DFT results

formula & case & method & remark & workfunction [eV] \\
\hline
VOCl & sheet, +2.4% biaxial strain in its plane & PBEsol & - & 5.42 \\
HfTaS2Se2 & sheet, +4.8% biaxial strain in its plane & PBEsol & - & 5.04 \\
SnMoTe4 & sheet & r²SCAN & doubtful & 4.50 \\
Ta3TeSeS4 & sheet & PBEsol & doubtful & 4.66 \\
TaZrHfS$_{6}$ & ultrathin sheet, -1.2% biaxial strain in its plane & HSE06 & doubtful & 5.27 \\
MoReTe$_{4}$ & ultrathin sheet & r²SCAN & - & 4.45 \\
WSeTe & ultrathin sheet & r²SCAN & - & 4.53 \\
titanium(III) oxychloride & ultrathin sheet & BLYP & - & 4.99 \\
ReMo$_{2}$WS$_{8}$ & ultrathin sheet & LDA & - & 4.36 \\
GeSeTe & ultrathin sheet & PBEsol & doubtful & 5.11 \\
cupric chloride & ultrathin sheet, +2.4% uniaxial strain in its plane, at right angles to a shortest lattice vector, other dimensions held & LDA & doubtful & 6.75 \\
Cd$_{2}$SeTe & ultrathin sheet & LDA & doubtful & 4.91 \\
SnZrSe$_{4}$ & ultrathin sheet, +0.5% biaxial strain in its plane & PBEsol & - & 5.91 \\
titanium(IV) sulfide & ultrathin sheet & PBEsol & - & 5.74 \\
ReWSeS$_{3}$ & ultrathin sheet, +2% uniaxial strain along a shortest lattice vector, other dimensions held & LDA & doubtful & 4.25 \\
WNI & ultrathin sheet & PBEsol+U & - & 3.40 \\